{"compound": "C2SSc6Se3", "space_group": "C2/m", "method": "r²SCAN", "bulk modulus [GPa]": 111}
{"compound": "CS2Sc3", "space_group": "Immm", "method": "r²SCAN", "bulk modulus [GPa]": 118}
{"compound": "Pd3Se6Te2", "space_group": "R-3", "method": "r²SCAN", "bulk modulus [GPa]": 59}
{"compound": "Ca2GaO6V", "space_group": "P2_1/c", "method": "r²SCAN", "bulk modulus [GPa]": 190}
{"compound": "AsCaN", "space_group": "P2_1/m", "method": "r²SCAN", "bulk modulus [GPa]": 67}
{"compound": "Ba2Lu2O5", "space_group": "Ima2", "method": "r²SCAN", "bulk modulus [GPa]": 98}
{"compound": "AlCa2Rh2Zn", "space_group": "Ibam", "method": "r²SCAN", "bulk modulus [GPa]": 62}
{"compound": "CuPd3Pt4", "space_group": "C2/m", "method": "r²SCAN", "bulk modulus [GPa]": 226}